## orthorhombic Au1 Cu5 Pt6 in Immm, point defect Pt_Cu^0 (site 2 of 3), 36-atom cell
BEEF-vdW results
density of states within about 0.4 eV of the Fermi energy: 0.965 states/eV per atom

## hexagonal B1 Ga1 Mo2 in P63/mmc
PBEsol results
density of states within about 0.4 eV of the Fermi energy: 0.506 states/eV per atom

## orthorhombic Ag2 Ba1 Sb2 in Cmme, point defect Sr_Ba, 1 in 6
rMS-RPBEl results
density of states within about 0.4 eV of the Fermi energy: 0.302 states/eV per atom

## hexagonal Al1 C2 Hf4 Te1 in P-6m2, point defect Al_Hf^0 (site 1 of 2), 32-atom cell
BLYP results
density of states within about 0.4 eV of the Fermi energy: 0.309 states/eV per atom

## tetragonal Ba1 P2 Rh2 in I4/mmm, point defect Ir_Rh, 1 in 10
N12 results
density of states within about 0.4 eV of the Fermi energy: 0.663 states/eV per atom

## monoclinic Co8 Pt3 in C2/m
HSE06 results
density of states within about 0.4 eV of the Fermi energy: 0.316 states/eV per atom
spin polarization near the Fermi level: -34.62 %

## Ba3Sc2O7 in I4/mmm
MS1 results
remark: doubtful: a missing or small moment may come from starting with too little spin, or none
density of states within about 0.4 eV of the Fermi energy: 0.933 states/eV per atom

## tetragonal Ca2 Ga1 Ge4 Pd3 in P-4m2
HSE06 results
density of states within about 0.4 eV of the Fermi energy: 0.318 states/eV per atom